DFT results

CaCuAsF (P4/nmm), +1% uniaxial strain along [100], other dimensions held / r2SCAN+D3(BJ) / D(E) averaged from about 0.2 eV below to about 0.2 eV above E<sub>F</sub> 0.402 states/eV per atom / energy relative to the unstrained structure 0.731 meV atom⁻¹ / uniaxial tensile stress (negative in compression) 1.082 GPa
LaLuNi<sub>4</sub>Ga<sub>2</sub> (P-6m2) / mBEEF / D(E) averaged from about 0.2 eV below to about 0.2 eV above E<sub>F</sub> 0.548 states/eV per atom